DFT (r2SCAN) run on ScMgRuCu [F-43m] finished: D(EF) = 0.25 per eV per atom
DFT (r2SCAN) run on Sr2(SeO4)F2 [C2/c] finished: mh* (∥ c) = 1.6 m_0, mh* along b = 2.9 m_0
r2SCAN+rVV10 run on KTlCeBr6 [P42nm] finished: V/N = 40.1 A^3/atom
r2SCAN+rVV10 run on monoclinic C15H18O5S2 [No. 9] finished: formation energy per atom = -0.23 eV/atom
DFT (r2SCAN) run on orthorhombic TiV12Al3 [No. 47] finished: maximum spin moment within an atomic sphere = 1.12 μB
DFT (r2SCAN) run on BaPd3Rh4O12 [Im-3] finished: interband part of Im ε(ω) at a photon energy of 3 eV = 9.2, interband part of Im ε(ω) at a photon energy of 5 eV = 6.8
DFT (r2SCAN) run on monoclinic Fe3Pd6Au [No. 11] finished: iron 3d occupation number per atom = 6.4, Fe 3d-band center vs. EF (occupied states) = -3.94 eV, palladium 4d occupation number per atom = 9.4, Pd 4d-band center vs. EF (occupied states) = -3.10 eV, gold 5d occupation number per atom = 9.7, Au 5d-band center vs. EF (occupied states) = -4.41 eV
r2SCAN+rVV10 run on monoclinic Rb2GeTe3 [No. 12] finished: energy above the convex hull = 23 meV/atom, energy of cohesion = 2.95 eV/atom, ρ = 4.24 g/cm³, SOC-corrected formation energy = -0.746 eV/atom
r2SCAN+rVV10 run on monoclinic PtGa2I4Cl4 [No. 12] finished: formation energy per atom = -0.82 eV/atom
r2SCAN+U run on monoclinic K5PuO6 [No. 12] finished: unsigned on-site spin magnetic moment (Pu, w/ SOC) = 1.18 μB, total spin magnetization with SOC = 0.97 μB per formula unit
DFT (r2SCAN) run on W6AlSi [Pm-3] finished: ωp = 5.33 eV, root-mean-square Fermi velocity = 6.03 ×10⁵ m/s, ρ0 × λ = 11.0 ×10⁻¹⁶ Ω m²
r2SCAN+rVV10 run on triclinic C16H12N2NiO5 [No. 2] finished: modulus of rigidity = 6.2 GPa, Young's modulus = 16.3 GPa, Poisson's ratio (μ) = 0.31, ρ = 1.70 g/cm³, modulus of hydrostatic compression = 11.9 GPa, universal anisotropy = 4.5
DFT (r2SCAN) run on tetragonal RuNbO4 [No. 109] finished: D(EF) = 0.11 per eV per atom
DFT (r2SCAN) run on orthorhombic NbRuRhPd [No. 47] finished: D(EF) = 0.67 per eV per atom
r2SCAN+U run on orthorhombic Na4CoAuO5 [No. 63] finished: me*[010] = 12 m_0, electron m* (∥ a) = 19 m_0, electron effective mass along c = 24 m_0
r2SCAN shifted to the HSE06 gap run on Tm5(BO3)2F9 [C2/c] finished: refractive index in the long-wavelength limit = 1.67, ion-clamped dielectric constant = 2.78, refractive index at a wavelength of 589 nm = 1.68, long-wavelength refractive-index anisotropy = 0.028, double refraction for 589 nm light = 0.029, Vd = 86